{"formula": "tricobalt boride (Co3B)", "sg": "Pnma, #62", "xc": "Meep, on r2SCAN", "wire-grid polarizer extinction ratio at 193 nm [dB]": 19.5, "pass-axis transmittance of the wire grid at 193 nm [%]": 28}
{"formula": "Mg4Se5Zn", "sg": "R3m, #160", "xc": "strained cells' levels (r2SCAN, without spin-orbit coupling)", "valence-band deformation potential [eV]": 2.4}
{"formula": "N8Y5Zr3", "sg": "R-3m, #166", "xc": "r2SCAN", "Drude plasma frequency calculated with r2SCAN [eV]": 5.56, "electrical resistivity of a square nanowire 8 nm wide at 300 K (r2SCAN) [μΩ cm]": 34.0, "phonon-limited resistivity at 77 K from the Ziman formula (r2SCAN) [μΩ cm]": 0.88, "electron transport lifetime τtr at 300 K (Drude model, r2SCAN) [fs]": 10.5, "r2SCAN phonon-limited TCR at 300 K [% per K]": 0.469, "maximum-to-minimum directional resistivity ratio from the r²SCAN functional": 1.02}
{"formula": "B2La3N3", "sg": "P2/m, #10", "xc": "r2SCAN", "K0 [GPa]": 109}
{"formula": "tin telluride (SnTe)", "sg": "Pnma, #62", "xc": "HSE06 with spin-orbit coupling", "difference between the direct and fundamental band gaps (HSE06+SOC) [eV]": 0.43, "spin–orbit lowering of the HSE06 gap Eg [eV]": 0.10}
{"formula": "C2N2", "sg": "Pbca", "xc": "r2SCAN", "enthalpy of formation [eV/atom]": 0.73}
{"formula": "S3Sc4", "sg": "R-3m, #166", "xc": "r2SCAN", "mean atomic volume [Å³ per atom]": 19.0}
{"formula": "HgS2Zn (01-18) surface", "sg": "R3m, #160", "xc": "r2SCAN", "γ_surf [J m⁻²]": 0.34}
{"formula": "C38-type manganese aluminum germanide", "xc": "r2SCAN", "K0 [GPa]": 110}
{"formula": "Al3Mn", "sg": "I4/mmm, #139", "xc": "r2SCAN", "magnetic moment [μB per atom]": 0.00}
{"formula": "Ag3GeO4", "sg": "P-43n, #218", "xc": "r2SCAN", "mean atomic volume [Å³ per atom]": 13.7}
{"formula": "AsScTe", "sg": "Pnma, #62", "xc": "HSE06", "lattice thermal conductivity along the most conductive direction at 300 K from the Boltzmann transport equation with HSE06 [W/mK]": 6.47}
{"formula": "Mn2P2Sr", "sg": "I4/mmm, #139", "xc": "r2SCAN", "magnetic moment [μB per atom]": 0.00}
{"formula": "CrGeO5Y", "sg": "Pbam, #55", "xc": "r2SCAN+U, with HSE06's ε∞", "low-frequency dielectric constant": 12.0}
{"formula": "AgHg2BS4", "sg": "I-4", "xc": "r2SCAN", "K0 [GPa]": 72}
{"formula": "Bi4O4Se3", "sg": "Amm2", "xc": "r2SCAN, static, by perturbation theory", "largest static nonlinear optical coefficient d for parallel polarisations [pm/V]": 27.83, "powder average of the second-order non-linear coefficient d at zero frequency [pm/V]": 15.64}
{"formula": "BaCaPb", "sg": "Pnma, #62", "xc": "r2SCAN+rVV10", "K0 [GPa]": 29}
{"formula": "AgInS4Zn2 (102) surface", "sg": "I-4, #82", "xc": "r2SCAN", "γ_surf [J m⁻²]": 0.50}
{"formula": "L21 Fe2GaTi", "xc": "revTPSS", "magnetic moment [μB per atom]": 0.22}
{"formula": "iron chromite (FeCr2O4)", "sg": "I41/amd, #141", "xc": "Boltzmann equation in r2SCAN+U", "remark": "without scattering by spins", "ratio of κph along the most conductive direction to that along the least conductive (300 K, Boltzmann equation, r²SCAN+U)": 1.04, "smallest principal value of the lattice thermal conductivity tensor at 300 K from the Boltzmann transport equation with r²SCAN+U [W/mK]": 18.72, "r2SCAN+U direction-averaged lattice thermal conductivity κL at 300 K [W/mK]": 19.2, "measured": "FeCr2O4 (chromite, Fd-3m): thermal conductivity = 2.52 W/(m K) (polycrystal, 298 K)"}
{"formula": "BaMg2Sb2", "sg": "P-3m1, #164", "xc": "r2SCAN+rVV10", "magnetic moment [μB per atom]": 0.00}
{"formula": "La2Ge2Se", "sg": "R-3m", "xc": "HSE06", "calculated bandgap [eV]": 0.00}
{"formula": "AgPd3S4 (121) surface", "sg": "P42/m, #84", "xc": "r2SCAN+rVV10", "vacuum work function [eV]": 5.61}
{"formula": "LiPd6Ti", "sg": "Fm-3m, #225", "xc": "PBEsol", "square-wire resistivity ρ (w = 8 nm, T = 300 K) [μΩ cm]": 30.3}